We ran PET-OMAD-S (machine-learned potential) on rhombohedral BaCuZnIn [R3m] and found that its B0 is 43 GPa.
When tetragonal Y₃Ru₂In [P4/mmm] is calculated with BEEF-vdW, the B0 is 82 GPa.
When rhombohedral IrCo₃GeSi₃ [R3] is calculated with PET-OMat-S (machine-learned potential), the B0 is 201 GPa.
When tetragonal V₃Te₂ [I4/mmm] is calculated with LDA, the B0 is 63 GPa.
We ran PBEsol on CsBiF4 [P4/mmm] and found that its B0 is 59 GPa.
We ran rVV10 on rhombohedral TlVF₆ [R3̄m] and found that its B0 is 26 GPa.
When trigonal CaTc₂O₈ [P3̄m1] is calculated with PET-OMat-S+D3(BJ) (machine-learned potential), the B0 is 24 GPa.
We ran PBEsol on monoclinic Mg₂Ta₂O₇ [C2/m] and found that its B0 is 107 GPa.
When rhombohedral Lu₂Rh₃Ge [R3̄m] is calculated with PBEsol, the B0 is 164 GPa.
When cubic MoNiCuAl [F4̄3m] is calculated with PBEsol, the B0 is 192 GPa.
When tetragonal YSc₃Ag₄ [P4/mmm] is calculated with SevenNet-0 (machine-learned potential), the B0 is 69 GPa.
When cubic MgTlBi [F4̄3m] is calculated with PET-OMat-S (machine-learned potential), the B0 is 28 GPa.